Task: estimate the HISS result for an O dangling bond on an O with a single Hf neighbor near the interface of amorphous HfO2 on single-layer WS2 (z = 2.0 Å into amorphous HfO2, with z = 0 at interface 1) (remark: one site in one model; the same calculation in HSE06 missed its lab check).
Answer: transition level above valence band of monolayer WS2 (+1/-1) 0.55 eV